1. the reaction Ru(cymene)(tmm)* → Ru(tmm)* + cymene* on Ru(0001) precovered with 10.1 H per nm², 1.59 nm² cell, cymene: p-cymene, tmm: trimethylenemethane: optB88-vdW//rev-vdW-DF2 (remark: the same calculation in rev-vdW-DF2 missed its lab check on clean surfaces' barriers; the search may have missed a lower arrangement of the layer; DFT didn't follow the whole path; the clean surface's value is doubtful) transition-state destabilization relative to the clean surface, both energies referenced to the gas (positive = less stable) 0.58 eV